Ga5Al3GeO14 [R3], (21-31) surface
functional: r2SCAN meta-GGA
surface energy: 1.51 J m-2

TaO(BO3) [Imma], (101) surface
functional: r2SCAN+rVV10
surface energy: 0.64 J m-2